Calculated properties

substitutional N at the O site in low-density amorphous InGaZnO4 (ρ = 5.53 g/cm³), O site coordinated by two Zn (2.07, 2.17 Å) and two In (2.09, 2.15 Å) in the pristine host by DD-PBE0 (remark: a learned potential made the glass; not checked against measurements, and a related check on crystals missed; a single hole may be bound too weakly; one site in one model) -> transition level below conduction band (+1/0) 1.79 eV, transition level below conduction band (0/-1) 0.92 eV, transition level above valence band (+1/0) 1.74 eV, transition level above valence band (0/-1) 2.62 eV
isolated neutral Cr–Lu diatomic system, lowest-energy state found, with respect to the isolated atoms by scalar-relativistic PBE0 (remark: not checked against measurements) -> interaction energy (0.3 Å apart) 9452.1 eV, interaction energy (0.35 Å apart) 6279.5 eV, interaction energy (0.4 Å apart) 4256.1 eV, interaction energy (0.45 Å apart) 2946.4 eV, interaction energy (0.5 Å apart) 2093.5 eV, interaction energy (0.6 Å apart) 1126.3 eV
the reaction Ni(tmeda)Cl2* + H* → Ni(tmeda)Cl* + HCl* on Ni/Si-terminated NiSi(111), tmeda: tetramethylethylenediamine by harmonic transition-state theory on optB88-vdW//rev-vdW-DF2 (remark: the same calculation in rev-vdW-DF2 missed its lab check on barriers; only an estimate, as no saddle converged; further bonds break past the saddle) -> log10 of the forward rate constant in s⁻¹ (200 °C, per site at unit coverages) 1.0, log10 of the forward rate constant in s⁻¹ (300 °C, per site at unit coverages) 3.0, log10 of the forward rate constant in s⁻¹ (400 °C, per site at unit coverages) 4.5, log10 of the backward rate constant in s⁻¹ (300 °C, per site at unit coverages) 2.7
bare (0001) surface of α-Al2O3, surface Al atom (bonded to 3 O, and to Se of the adsorbate; 0.6 Å above the adsorbate-free surface's top heavy atom) beside reacted H2Se (split into HSe (on Al) and H (on O)), surface concentration Γ = 0.73 nm⁻² by HSE06 ΔSCF on r2SCAN+rVV10 geometries (remark: its lab check passed, but had no case like this; other products may be lower) -> core-level Al 2p3/2 binding-energy shift (relative to the substrate's own line) -0.27 eV
polar orthorhombic (Pca21) HfO2 with Sc on 6.25% of the cation sites and Nb on 6.25% of the cation sites, stress-free, one quasi-random Hf28Sc2Nb2O64 cell, lowest unconstrained path found for polarization reversal in 32 formula units by r2SCAN+rVV10 -> volume per cation site (at the transition state) 32.67 Å³, calculated band gap (at the transition state) 3.61 eV
gaseous Fe(CO)3, name: tricarbonyliron by CCSD(T)//ωB97X-D3(BJ) (remark: not checked against measurements; a large triples correction; a ground state's spin is unsure; spin-contaminated; an electronic state is unsure) -> anion vertical detachment energy 2.49 eV
gaseous butanol (BuOH), O atom (bonded to H and C), isolated molecule by r2SCAN ΔSCF on r2SCAN+rVV10 geometries -> core-level O 1s binding energy (from the vacuum level, calibrated to one measured line) 538.64 eV, core-level O 1s binding-energy shift (relative to O bonded to 2 H in gaseous H2O) -1.26 eV, initial-state part of the O 1s shift (relative to O bonded to 2 H in gaseous H2O) -0.18 eV, final-state (screening) part of the O 1s shift (relative to O bonded to 2 H in gaseous H2O) -1.08 eV
the gas-phase reaction TiBr4 + NH3 → TiBr3(NH2) + HBr by r2SCAN-D4//PBE0-D3(BJ) (remark: not checked against measurements) -> reaction enthalpy at 298 K 68.1 kJ/mol